First-principles data

At the r²SCAN level, the tetragonal SnTiSr₂O₆(100) surface (No. 127) (thickness t = 11.3 Å) shows an EA of 3.58 eV.

At the GGA-PBEsol level, a 2D sheet of ordered Al₀.₂₅In₀.₇₅Se shows an EA of 3.74 eV.

According to optB88-vdW, a sheet of PtS2 (P-3m1) (3 layers) has an EA of 5.00 eV.

Experimentally, the (110) surface of GaAs (F-43m) has an electron affinity of 4.07 eV (single crystal, (110) face, photoelectric threshold minus gap). According to PW91, the zinc-blende GaAs(110) surface (thickness t = 18.1 Å) has an EA of 3.93 eV.

At the HSE06@PBE level, a neutral Al vacancy in a sheet of AlCl3 (32-atom cell) shows an EA of 6.31 eV.

At the r2SCAN+D3(BJ) level, a sheet of W2Se3S (Cm) (1 layer) shows an EA of 3.59 eV.

According to GGA-PBE, the trigonal Al₂NP(11-20) surface (No. 156) (thickness t = 7.0 Å) has an EA of 3.80 eV.

At the HSE level, the monoclinic ordered SnS₀.₅Te₀.₅(010) surface (No. 8) (thickness t = 8.5 Å) shows an EA of 3.63 eV.

According to GGA-PBE, the trigonal AlGa₂AsSb₂(11-20) surface (No. 156) (thickness t = 4.3 Å) has an EA of 3.75 eV.

At the r²SCAN level, a 2D sheet of trigonal ordered In₀.₅Ga₀.₅Se (No. 156) (2 monolayers) shows an EA of 4.48 eV.

At the MS2 level, the zinc-blende SnC(110) surface (H-terminated 9.0 Å slab) shows an EA of 2.81 eV.

At the r2SCAN+rVV10 level, a 2D sheet of 3R-WS₂ (No. 160) (2 monolayers) (remark: doubtful) shows an EA of 3.99 eV.

At the r2SCAN+rVV10 level, the trigonal NiLiOS(11-20) surface (No. 156) (thickness t = 6.0 Å) shows an EA of 5.15 eV.

According to PBEsol+U, the orthorhombic SnTiO₄(100) surface (No. 31) (thickness t = 9.2 Å) has an EA of 4.83 eV.

According to GGA-PBEsol, the (100) surface of gamma-P3N5 (Imm2) (3.9 Å film) has an EA of 5.01 eV.

At the GGA-PBE level, the tetragonal GeSc₂Te₄(100) surface (No. 119) (thickness t = 14.6 Å) shows an EA of 4.25 eV.